Q: What does SCAN+rVV10 give for Al3Ag4(11-20) in R3m (film thickness 5.8 Å) (remark: doubtful: it includes the strain energy of another functional's geometry)?
A: The surface energy is 1.18 J/m².